With r2SCAN+rVV10, we obtain for ZrTiSe2Te2 [P-3m1] a mean atomic volume of 26.1 A^3/atom.